DFT results

Q: What does LDA+U give for RbLi2CrO4 (I-42m, No. 121) (NM calculation) (remark: doubtful: it includes the strain energy of another functional's geometry)?
A: The E − E(FM start) is 758.5 meV per Cr atom.

Task: estimate the MS0 result for ScAgZn2 (Fm-3m, No. 225).
Answer: V/N 16.3 Å3/atom

Task: estimate the r²SCAN+D3(BJ) result for C10H24Cu2N4O8 (P-1, No. 2) (pressurized to 8 GPa) (remark: not the ground state; doubtful: two programs disagree under rVV10).
Answer: electron effective mass 5.89 m_e

Q: What does HSE06 give for HgFeRh4Al2 (P4/mmm, No. 123)?
A: The softest optical mode frequency at q = 0 (negative if unstable) is 107.3 1/cm.

Task: estimate the MACE-MPA-0 (machine-learned potential) result for WCr4 (I4/m, No. 87) (remark: without LO-TO splitting).
Answer: highest phonon wavenumber at q = 0 (without LO–TO splitting) 314 1/cm

Task: estimate the r²SCAN+rVV10 result for Ni2BiCuIn8 (P422, No. 89).
Answer: V/N 21.2 Å3/atom

Q: What does rev-vdW-DF2 give for Bi3InS6 (R-3m, No. 166) (R-3m-ordered, unlike-pair fraction 0%)?
A: The E_f is -0.51 eV atom⁻¹.

Task: estimate the LDA (VWN) result for PuRh3 (Pm-3m, No. 221).
Answer: average Fermi velocity 1.030 10⁵ m/s

Q: What does vdW-DF2 give for EuCuTeF (P4/nmm)?
A: The E_f is -1.96 eV atom⁻¹.

Task: estimate the WC result for LaBiCu2O4 (P-3m1, No. 164).
Answer: softest optical mode frequency at q = 0 (negative if unstable) 23.35 1/cm

Task: estimate the MACE-MPA-0 (machine-learned potential) result for BaIrRhO6 (P-31m, No. 162).
Answer: V/N 15.7 Å3/atom

Q: What does r²SCAN-L give for Hf4TeS (P-6m2, No. 187) (P-6m2-ordered, unlike-pair fraction 50%)?
A: The near-Fermi-level density of states (DOS, window half-width ≈ 0.4 eV) is 0.443 states/eV per atom.